{"formula": "bare Mo(110)", "case": "ordered monolayer of the sulfonic acid C4H10O3S (R-SO3H → RSO3* + ½ H2, R = butyl), 3.58 molecules per nm², 1 per cell", "xc": "rev-vdW-DF2", "remark": "this kind of calculation missed its lab check; such tilts were far too large", "tail tilt angle θ from the surface normal [deg]": 67}
{"formula": "pristine Cu(111)", "case": "ordered monolayer of the thiol C10H5F17S (R-SH → RS* + ½ H2, R = 1H,1H,2H,2H-perfluorodecyl), molecular coverage 2.6 nm⁻², 1 per periodic cell", "xc": "rev-vdW-DF2", "remark": "this kind of calculation missed its lab check; without the metal adatoms that real thiolates bind; such tilts were far too large", "tail tilt angle θ from the surface normal [deg]": 39}
{"formula": "α-Al2O3 (surface orientation (0001), no adsorbates)", "case": "ordered monolayer of the thiol C11H24OS (R-SH → RS* + H*, R = 11-hydroxyundecyl, H* on a surface anion), molecular coverage 2.56 nm⁻², 1 per periodic cell", "xc": "rev-vdW-DF2", "remark": "this kind of calculation missed its lab check; such tilts were far too large", "tail tilt angle θ from the surface normal [deg]": 66}
{"formula": "clean Cu2O(111) surface", "case": "ordered monolayer of the thiol C11H24S (R-SH → RS* + H*, R = undecyl, H* on a surface anion), molecular coverage 3.23 nm⁻², 1 per periodic cell", "xc": "rev-vdW-DF2", "remark": "this kind of calculation missed its lab check; such tilts were far too large; a non-stoichiometric surface may be more stable; includes a rearrangement of the surface", "tail tilt angle θ from the surface normal [deg]": 51}
{"formula": "bare Co(0001)", "case": "ordered monolayer of the phosphonic acid C12H27O3P (R-PO(OH)2 → RPO3H* + ½ H2, R = dodecyl), 4.76 molecules per nm², 1 per cell", "xc": "rev-vdW-DF2", "remark": "this kind of calculation missed its lab check; such tilts were far too large", "tail tilt angle θ from the surface normal [deg]": 38}
{"formula": "clean (-111) surface of monoclinic HfO2", "case": "ordered monolayer of the phosphonic acid C12H27O3P (R-PO(OH)2 → RPO3H* + H*, R = dodecyl, H* on a surface anion), molecular coverage 2.29 nm⁻², 1 per periodic cell", "xc": "rev-vdW-DF2", "remark": "this kind of calculation missed its lab check; such tilts were far too large; protons moved, so the layer isn't quite the equation's product", "tail tilt angle θ from the surface normal [deg]": 66}
{"formula": "pristine Ru(0001)", "case": "ordered monolayer of the alkyne C20H38 (R-C≡CH → RCC* + ½ H2, R = octadecyl), molecular coverage 3.97 nm⁻², 1 per periodic cell", "xc": "rev-vdW-DF2", "remark": "this kind of calculation missed its lab check; such tilts were far too large", "tail tilt angle θ from the surface normal [deg]": 46}
{"formula": "clean (001) surface of monoclinic WO3", "case": "ordered monolayer of the sulfonic acid C10H5F17O3S (R-SO3H → RSO3* + H*, R = 1H,1H,2H,2H-perfluorodecyl, H* on a surface anion), molecular coverage 1.84 nm⁻², 1 per periodic cell", "xc": "rev-vdW-DF2", "remark": "this kind of calculation missed its lab check; such tilts were far too large; protons moved, so the layer isn't quite the equation's product", "tail tilt angle θ from the surface normal [deg]": 65}
{"formula": "bare W(110)", "case": "ordered monolayer of the carboxylic acid C9H18O2 (R-COOH → RCOO* + ½ H2, R = octyl), 3.54 molecules per nm², 1 per cell", "xc": "rev-vdW-DF2", "remark": "this kind of calculation missed its lab check; such tilts were far too large; a carboxylate has bent over, and binds through its carbon too", "tail tilt angle θ from the surface normal [deg]": 53}